First-principles data

Sc2Os6C (Fm-3m) was studied in DFT (LDA), where its formation energy equals -0.04 eV/atom.